Simulation summary

the ZrSe2S (10-1) surface [P21/m] (top layer S, then 2 Se, from the bulk band edges) was studied in hybrid DFT (HSE06), where its electron affinity χ equals 4.52 eV.
Within r2SCAN+rVV10, the SrSe2F10 (111) surface [C2/c] (top layer F, then a half layer of F, F (out of SeF2), a half layer of F, a half layer of F, SeF (out of SeF2), a half layer of F, Se and Sr, from the bulk band edges) is found to have an electron affinity χ of 4.13 eV.
the Sr2FeUO6 (010) surface [P21/c] (top layer O, then O, from the bulk band edges) was studied in r2SCAN+U, where its electron affinity χ equals 3.96 eV.
the K2PdAs2 (110) surface [Cmcm] (top layer K, then As, from the bulk band edges) was studied in r2SCAN+rVV10, where its electron affinity χ equals 1.22 eV.
the Ag3InGa2Se6 (110) surface [I-4] (top layer Se, then Ag3Ga3Se4, from the bulk band edges) was studied in r2SCAN+rVV10, where its electron affinity χ equals 5.00 eV.
Within r2SCAN+rVV10, the B2 cesium iodide (211) surface (top layer CsI, then CsI, from the bulk band edges) is found to have an electron affinity χ of 0.92 eV. In experiments on CsI (Pm-3m), the electron affinity is 0.1 eV.
Within r2SCAN+rVV10, the perovskite barium zirconium sulfide (010) surface (top layer BaS, then S, from the bulk band edges) is found to have an electron affinity χ of 2.95 eV.
The (100) surface of CoAsS [Pca21] (ending in AsS over 2 Co, from the bulk band edges) was studied in DFT (r2SCAN), where its electron affinity χ equals 4.54 eV.
Within hybrid DFT (HSE06), the (100) surface of Pr(HF)(BF4)2F [P21/m] (ending in F (out of F3B) over F, B (out of FB), 2 F, F (out of FB), F2B (out of F3B) and Pr, from the bulk band edges) (remark: 4f levels left out) is found to have an electron affinity χ of 2.51 eV.
Within hybrid DFT (HSE06), the Rb2Co3S4 (110) surface [Ibam] (top layer a half layer of Co, then 2 S and Rb, from the bulk band edges) is found to have an electron affinity χ of 3.23 eV.
the LaInTeO6 (10-10) surface [P-31c] (top layer In (out of InTeO2), then 2 O, TeO2 (out of InTeO2) and 2 O, from the bulk band edges) was studied in hybrid DFT (HSE06), where its electron affinity χ equals 2.44 eV.
Within r2SCAN+U, the Rh2O3(II)-type ferric oxide (001) surface (top layer a half layer of O, then O and Fe, from the bulk band edges) is found to have an electron affinity χ of 4.85 eV. As measured, Fe2O3 (α, R-3c) has an electron affinity of 4.5 eV.